First-principles data

Compound, Symmetry, Case, Method, Formation energy [eV/atom]
ordered ZnSe0.25S0.75, R3m, -, HSE, -0.9
Li2NiCuH6, Fm-3m, -, r²SCAN, -0.2
Fe13Si3, Pm-3m, -, r²SCAN, -0.2
Ba4SrFeRu2O12, Fmm2, -, r2SCAN+U, -2.3
Na2CuAuO4, P2/m, -, r2SCAN+U, -1.0
SrMgSnO4, Pmc2_1, -, r²SCAN, -2.6
InGa5N6, R3, -, HSE, -0.4
PrPd2In, Fm-3m, -, r2SCAN+rVV10, -0.7
K3InSn, Cmc2_1, -, r2SCAN+rVV10, -0.2
SrRh2B3, I4/mmm, -, GGA-PBEsol, -0.3
Pd2In2Ga, P-3m1, -, r²SCAN, -0.5
Zr3Nb2Si3O, P63/mcm, -, r²SCAN, -1.4
Ti6ZnAl2, I4/mmm, spin-restricted, r2SCAN+rVV10, -0.2
Ge4SiO4TeSe5, C222_1, -, r²SCAN, -1.1
Ti5MoB4C2N2, R-3m, -, r²SCAN, -1.2
ScTiN2, P4/mmm, -, r²SCAN, -2.0
LiPt2Cu2, R-3m, -, r²SCAN, -0.3
calcium metatantalate, P-3, -, PBE0, -3.1
AuTa3O8, P-1, -, r²SCAN, -2.7
Ti5ON4, C2/m, -, r²SCAN, -2.1
WBO3, R-3c, -, HSE, -1.8
CdI2-type zirconium(IV) selenide, -, -, r2SCAN+rVV10, -1.6
Hf4C3, R-3m, -, r²SCAN, -0.9
YSc3, Cmcm, -, r²SCAN, 0.0
Mg3Cd5SbN, P4mm, -, r²SCAN, -0.3
Cu4MgNb2Te8, I-4m2, -, r²SCAN, -0.4
Mg2TiB6, P6/mmm, -, r²SCAN, -0.5
LiLaGaNbN4, P3_1, -, r²SCAN, -1.1
BaSr6PbBe4Ti7O26, Cm, -, r²SCAN, -3.2
ScTi2B2N2, P-6m2, -, r²SCAN, -1.6
CsMgH3, Pnma, -, r²SCAN, -0.3
Ni2Cu3, C2/m, -, r²SCAN, 0.0